Computed values

Q: What does mBEEF give for Ca$_{2}$PdPtN$_{2}$ (Pmmm, #47)?
A: The ΔE$_{f}$ is -0.7 eV per atom.

Q: What does DFT-PBEsol give for VMo3 (Fm-3m)?
A: The ΔE$_{f}$ is -0.1 eV per atom.